{"compound": "HfZrO4", "space_group": "Pc", "system": "cobalt on the hafnium site, polar orthorhombic, Hf–Zr ordered on alternate (001) planes, defect charge -3, spin 1, roughly C1-symmetric", "method": "r2SCAN on HSE06 geometries", "total spin-up minus spin-down population of the Co atoms [electrons]": 2.02, "total spin-up minus spin-down population of the Hf atoms [electrons]": -0.01, "total spin-up minus spin-down population of the O atoms [electrons]": 0.06, "total spin-up minus spin-down population of the Zr atoms [electrons]": -0.08}